Calculated properties

compound, space group, system, functional, remark, result
ordered Ga0.4Al0.6P, #119, at a pressure of 3 GPa, HSE06, -, "theoretical direct gap Eg,dir 2.236 eV"
Na2CaGeCl6, R3, -, PET-OMAD-S (machine-learned potential), without LO-TO splitting, highest Γ-point phonon frequency 237 cm⁻¹
BaCdOSe, #186, ε_biax = -0.75% in the (0001) plane, r2SCAN, -, "theoretical direct gap Eg,dir 2.137 eV"
TaMn4Ru, #216, +2% biaxial (111) strain at constant perpendicular cell length, r2SCAN, without LO-TO splitting, highest Γ-point phonon frequency 250 cm⁻¹